When gaseous GeH2I⁺ (cation of: iodogermyl radical) is calculated with ωB97M-V//ωB97X-D3(BJ), the spin degeneracy of the electronic ground state is 1.
When a divacancy (V2) (V_C–V_C) in cubic diamond (C) (lowest formation energy configuration for each q) is calculated with HSE06 (remark: the spin is unsure; it may have changed its form), the formation energy shift for q = -1 at E_F = E_V under -2% in-plane biaxial strain on (001), energetically preferred orientation is -464 meV.
We ran r2SCAN+rVV10 on the reaction Si-O + H2 → Si-H + H-O of one molecule with one Si-O bond in OSG network (SiCOH) of composition Si32C16O48H32 whose bridging units are 25% CH2 (single site chosen for a low-energy product: bond length 1.62 Å, Si under attack with 4 O neighbors, departing O with 2 Si neighbors and a bond angle of 162°) (remark: the glass is a bond-switching model) and found that its computed E_g(Γ) before the molecule arrives is 5.35 eV, its computed cell bandgap at the Γ point with the molecule adjacent, prior to reaction is 5.39 eV, its computed transition-state band gap at Γ is 5.40 eV and its computed Γ-point band gap of the product supercell is 5.40 eV.
When a single molybdenum adatom on Ta(110) whose surface layer is a quarter Si is calculated with r2SCAN+rVV10 (remark: the added element's arrangement is assumed), the nearest-neighbour distance to Ta at the saddle point for the most facile hop is 2.40 angstrom, the transition-state height above the clean surface's topmost atom, for the lowest-barrier hop is 1.80 angstrom, the q_Bader at the saddle point of the easiest hop is -0.32 e and the adatom spin moment magnitude (Hirshfeld) at the lowest-barrier hopping saddle point is 1.17 μ_B.
We ran B2GP-PLYP-D3(BJ)//ωB97X-D3(BJ) on the gas-phase bond fission of PtF2 yielding PtF + F (remark: not checked against measurements) and found that its ΔE_diss(0 K) is 4.45 eV.
We ran r2SCAN+rVV10 on the reaction Cr(hfac)3* + 3 H* (on O) → Cr vacancy holding 3 H + Cr(hfac)3(g) at a top Cr atom (originally bonded to 5 O) on clean Cr2O3(01-12) (A = 1.32 nm² per surface cell) (remark: not checked against measurements; a state may be metastable; crowded by its periodic images) and found that its E_des of the etch product is 4.97 eV.
When Ta at the Σ3 (112)[1-10] symmetric tilt grain boundary in bcc Mo (one solute atom per 0.73 nm²) is calculated with r2SCAN (remark: only its sign was checked against measurements), the Rice-Wang change in work of separation per solute atom, solute left in its as-cleaved position (negative if embrittling) is 0.21 eV and the change in work of separation per unit area (solute left in its as-cleaved position) is 0.05 J/m².
We ran HSE06-D3(BJ)//r2SCAN+rVV10 on the reaction Si* + F* + CH4(g) → Si(CH3)* + HF(g) at a top Si atom (originally bonded to 3 O and 1 F) on α-cristobalite SiO2(101) with 4.9 F per nm² (1.63 nm² cell) (remark: not checked against measurements) and found that its reaction energy of ligand uptake is 1.27 eV.
When the aqueous cleavage of the Si-O bond of Si(CH2Cl)(OH)2-OSiH3 (a cluster model of a low-k film or a silane's monolayer) by water (helped by H3PO4) (with 3 extra explicit water molecules and 1 M etchant, via an associative route other than the lowest route identified) is calculated with r2SCAN-D4/SMD//B3LYP-D4 (remark: this method missed its lab check), the Gibbs free energy barrier at 25 °C (largest rise from the reactants or any preceding minimum) is 86.2 kJ mol⁻¹.
We ran r2SCAN + SOC + a Boltzmann size-effect model on the calcium silver germanide CaAg2Ge2 (space group No. 139) (orientation-averaged, single crystal, diffuse surface scattering (p = 0)) (remark: not checked against measurements; its bulk resistivity comes from a calculation that missed its lab check) and found that its ρ(295 K) of a square wire, w = h = 5 nm is 44.6 uOhm cm, its ρ(295 K) of a square wire, w = h = 10 nm is 28.2 uOhm cm, its ρ(295 K) of a square wire, w = h = 20 nm is 19.9 uOhm cm and its ρ(295 K) of a square wire, w = h = 50 nm is 14.9 uOhm cm.
When Si substituting for Al (Si_Al) in α-Al2O3 (space group No. 167) (lowest formation energy configuration for each q) is calculated with r2SCAN (remark: not checked against measurements), the transition level ε(+/-) measured from the VBM is 6.26 eV, the ∂(ε(+1/-1) − E_VBM)/∂P is 36 meV/GPa and the pressure coefficient of the (+1/-1) transition level relative to the conduction band, as depth below the CBM is 13 meV/GPa.
We ran ωB97M-V//ωB97X-D3(BJ) on gaseous FeS (name: iron monosulfide) (remark: not checked against measurements) and found that its ionisation energy (vertical) is 8.17 eV and its vertical electron affinity is 1.65 eV.
We ran ωB97M-V//r2SCAN+rVV10 on the reaction [C11H19O2]* + HfCp(NMe2)3 → NMe2* + [C11H19O2]Hf(C5H5)(NMe2)2* (HfCp(NMe2)3 = (cyclopentadienyl)tris(dimethylamido)hafnium) at a full inhibitor layer of 2,2,6,6-tetramethyl-3,5-heptanedione (enol) (bound by Hthd + OH* → C11H19O2* + H2O; 1.7 per nm²), less one molecule per cell, on a-HfO2 with an OH site density of 6.7 sites/nm² (slab cell with a surface area of 1.19 nm²) (remark: not checked against measurements; a product has no bond to the surface, and might desorb; one patch of a glass that a learned potential made) and found that its ΔE, separated reactants → adsorbed products is -0.65 eV.
We ran PBEsol on a single Si self-diffusion hop by the vacancy mechanism in platinum silicide PtSi (space group No. 62) (migration path of 3.61 Å, initial-to-final site vector (0, -1, 0) in crystal coordinates) (remark: not checked against measurements; the crystal distorts easily, so it may depend on the cell) and found that its activation barrier for the jump is 1.39 eV.
When gaseous SnMe3(NSi2H6) (name: (disilylamido)trimethyltin) is calculated with ωB97M-V//ωB97X-D3(BJ) (remark: the ion is at best metastable), the root-mean-square (RMS) radius of the orbital occupied by the extra electron in the geometry-optimized anion is 2.2 angstrom.
When the gas-phase reaction TiCl3Br → TiCl3 + Br is calculated with a collision-limit estimate on CCSD(T)//PBE0-D3(BJ) (remark: not checked against measurements), the log10 of an upper bound on the high-pressure rate constant in s⁻¹ at 200 °C is -17.7, the log10 of an upper bound on the high-pressure rate constant in s⁻¹ at 300 °C is -11.7 and the log10 of an upper bound on the high-pressure rate constant in s⁻¹ at 400 °C is -7.5.